formula & case & theory & remark & energy change on moving the solute from a substitutional site in bulk Mo to the most stable segregation site [eV] \\
\hline
Ti at the Σ11 (113)[1-10] STGB in bcc Mo & one solute atom per 0.99 nm² & DFT-PBEsol & the same calculation in r2SCAN missed its lab check & -0.20 \\